Computed values

BaSr₂Al₂ (Cmc2₁)
functional: r2SCAN+rVV10
shortest Al–Al bond length: 2.71 Å
Sr–Al nearest-neighbor distance: 3.34 Å
Ba–Al nearest-neighbor distance: 3.50 Å

Cu₂MgO₄ (I4₁/a)
functional: r²SCAN
Cu–O nearest-neighbor distance: 1.82 Å
Mg–O nearest-neighbor distance: 2.19 Å

Ga₄SbAs₃ (P-43m)
functional: r2SCAN+rVV10
Ga–As nearest-neighbor distance: 2.47 Å
Ga–Sb nearest-neighbor distance: 2.58 Å

Zr₂TaC₂ (C2/c)
functional: r²SCAN
Ta–C nearest-neighbor distance: 2.13 Å
Zr–C nearest-neighbor distance: 2.30 Å

InGa3N4 (P-43m)
functional: r²SCAN
Ga–N nearest-neighbor distance: 1.97 Å
In–N nearest-neighbor distance: 2.12 Å

RbOsH₂Br₈ (P-1)
functional: r2SCAN+rVV10
H–Br nearest-neighbor distance: 1.48 Å
Os–Br nearest-neighbor distance: 2.44 Å
Rb–Br nearest-neighbor distance: 3.66 Å

delta-Gd₂Si₂O₇ (Pnma)
functional: r²SCAN
Si–O nearest-neighbor distance: 1.61 Å
Gd–O nearest-neighbor distance: 2.26 Å

Sr₂MgPt (R3m)
functional: r2SCAN+rVV10
Mg–Pt nearest-neighbor distance: 2.61 Å
Sr–Pt nearest-neighbor distance: 3.32 Å
Sr–Mg nearest-neighbor distance: 3.34 Å